DFT results

1. Si, Pt–Sb defect pair (PtSi–SbSi), charge 0, spin 1/2, about Cs symmetry, nucleus: Pt with 3 Si at 2.30 to 2.33 Å and 1 Sb at 2.55 Å, part of the defect and with the most spin: DD-PBE0 on HSE06 geometries (remark: transition-metal guests' couplings missed their lab check; the orbital term is left out, and may be large) axial ¹⁹⁵Pt hyperfine coupling b (A∥ = a + 2b) 271 MHz
2. 3C-SiC (F-43m), Pt on Si's site, 3C polytype, charge -1, spin 3/2, about Td symmetry, nucleus: Pt with 4 C at 2.07 Å, part of the defect and with the most spin: DD-PBE0 on HSE06 geometries (remark: transition-metal guests' couplings missed their lab check; the orbital term is left out, and may be large) axial ¹⁹⁵Pt hyperfine coupling b (A∥ = a + 2b) 0.00 MHz
3. wurtzite AlN (P63mc), Pt on Al's site, charge 0, spin 3/2, about C3v symmetry, nucleus: Pt with 4 N at 2.09 to 2.10 Å, part of the defect and with the most spin: HSE06 (remark: transition-metal guests' couplings missed their lab check; the orbital term is left out, and may be large) axial ¹⁹⁵Pt hyperfine coupling b (A∥ = a + 2b) -6.20 MHz